Computed values

When Ca4AsSe2Cl in I4/mmm is calculated with r²SCAN, the highest phonon frequency at q = 0 for the cell used in the calculation is 222.0 cm-1.